First-principles data

Calculations on Mg2NBr [R-3m] with PBEsol yield a minimum optical phonon frequency ω_min at the Γ point (imaginary modes negative) of 75.91 cm-1, an orientationally averaged electronic relative permittivity εr,∞ of 5.269, a lattice thermal conductivity at room temperature, averaged over x, y and z of 6.661 W/m-K, a phonon thermal conductivity perpendicular to the c-axis at room temperature of 7.918 W/m-K, an orientation-averaged phonon thermal conductivity at room temperature for isotopically pure material of 6.779 W/m-K and a direction-averaged n(0) of 2.295.
Calculations on cubic NbO6ScSr2 [Fm-3m, no. 225] with PBEsol yield a computed smallest valence-to-conduction band gap at the same k-point of 2.772 eV.